Calculated properties

compound  system  theory  remark  net Ni GPC at 100 °C [atoms/nm²]
thermal ALD of Ni on Ni(111) from Ni(Me-amd)2, then chd  doses: 10 Pa for 2 s then 100 Pa for 10 s, with 5 s purges, Me-amd: N,N'-dimethylacetamidinate, chd: 1,3-cyclohexadiene  a mean-field microkinetic model on r2SCAN+rVV10//rev-vdW-DF2 (worse than guessing on published processes)  this model missed its lab check; the model has no sink for the precursor's carbon, so any that stays limits growth; no growth of Ni; that may be false, as this functional puts deposition too far uphill  0.00